compound	symmetry	system	theory	remark	result
orthorhombic Cr1 Ta1 Te4	No. 31	-	r2SCAN+rVV10	-	density of states N(E) averaged over approximately EF ± 0.4 eV 0.290 states/eV per atom; spin polarization near EF -15.14 %; highest spin magnetic moment among all atomic sites 3.113 Bohr magnetons
TaNb3S4Se4	P3m1	neutral S interstitial, 36-atom cell	rev-vdW-DF2	-	density of states N(E) averaged over approximately EF ± 0.4 eV 0.592 states/eV per atom
triclinic Co3 Ni2 Si10	No. 2	point defect Mn_Ni, substitution level 1/4	DFT (LDA)	-	density of states N(E) averaged over approximately EF ± 0.4 eV 0.327 states/eV per atom
tetragonal N2 Sc1 Ti1	No. 123	-	DFT-PBE	-	density of states N(E) averaged over approximately EF ± 0.4 eV 0.283 states/eV per atom
cubic Pt	No. 225	-	DFT-PBE	doubtful	density of states N(E) averaged over approximately EF ± 0.4 eV 1.565 states/eV per atom
Nb1 S4 W1	-	2D sheet	DFT (r2SCAN)	-	density of states N(E) averaged over approximately EF ± 0.4 eV 0.403 states/eV per atom
A15 Mo₃Os	No. 223	point defect V_Mo⁰, 32 atoms per supercell	DFT-PBEsol	-	density of states N(E) averaged over approximately EF ± 0.4 eV 0.924 states/eV per atom
PtPdSi2	P21/m	In substituting for Si (site 1 of 2), under -3% of biaxial strain in the (010) plane (on the ordered crystal's own axes), 1 in 16	optB88-vdW	-	density of states N(E) averaged over approximately EF ± 0.4 eV 0.222 states/eV per atom
cubic Laves phase HfZn₂	-	point defect W_Hf, substitution level 1/8	vdW-DF-cx	-	density of states N(E) averaged over approximately EF ± 0.4 eV 0.867 states/eV per atom
trigonal C1 Ta1 W1	No. 156	-	DFT (r2SCAN)	-	density of states N(E) averaged over approximately EF ± 0.4 eV 0.335 states/eV per atom
tetragonal Al5 Cu1 Ni4	No. 83	point defect Al_Ni⁰, 30 atoms per supercell	DFT (r2SCAN)	-	density of states N(E) averaged over approximately EF ± 0.4 eV 0.269 states/eV per atom
orthorhombic Al2 Mo1	No. 65	-	DFT (r2SCAN)	-	density of states N(E) averaged over approximately EF ± 0.4 eV 0.607 states/eV per atom
fcc Ag	-	point defect V_Ag⁰, 27 atoms per supercell	DFT (LDA)	doubtful	density of states N(E) averaged over approximately EF ± 0.4 eV 0.334 states/eV per atom
orthorhombic Ir3 O8 Ru1	No. 65	point defect V_Ir⁰ (site 2 of 2), 24 atoms per supercell	DFT-PBE	-	density of states N(E) averaged over approximately EF ± 0.4 eV 0.551 states/eV per atom
hexagonal Mo1 S2 Se2 Ta1	No. 187	point defect Cl_S, substitution level 1/8	DFT (LDA)	-	density of states N(E) averaged over approximately EF ± 0.4 eV 0.297 states/eV per atom
trigonal Cu1 Fe1 O1 Se1	No. 156	-	DFT (r2SCAN)	not the ground state	density of states N(E) averaged over approximately EF ± 0.4 eV 0.565 states/eV per atom; spin polarization near EF -52.03 %; highest spin magnetic moment among all atomic sites 3.448 Bohr magnetons
orthorhombic In1 Pd1 Zn1 Zr2	No. 65	-	WC	-	density of states N(E) averaged over approximately EF ± 0.4 eV 0.641 states/eV per atom
trigonal C1 Mo3 N3 Nb1	No. 156	-	DFT (LDA)	-	density of states N(E) averaged over approximately EF ± 0.4 eV 0.371 states/eV per atom
cubic Ca1 O4 Pd3	No. 223	-	SCAN	-	density of states N(E) averaged over approximately EF ± 0.4 eV 0.154 states/eV per atom
hexagonal N1 Zr1	No. 194	-	DFT (LDA)	-	density of states N(E) averaged over approximately EF ± 0.4 eV 0.260 states/eV per atom
trigonal Al5 As6 In1	No. 164	point defect Fᵢ⁰, 36 atoms per supercell	DFT-PBE	-	density of states N(E) averaged over approximately EF ± 0.4 eV 0.225 states/eV per atom
NbMoAl10	P312	In substituting for Al (site 4 of 5), 1 in 30	DFT-PBE	doubtful	density of states N(E) averaged over approximately EF ± 0.4 eV 0.321 states/eV per atom
tetragonal As1 Ba1 P1 Pd2	No. 123	point defect S_P, 25% S doping	DFT-PBE	doubtful	density of states N(E) averaged over approximately EF ± 0.4 eV 0.408 states/eV per atom
HfTiSiGe	Pm	-	DFT-PBEsol	-	density of states N(E) averaged over approximately EF ± 0.4 eV 0.357 states/eV per atom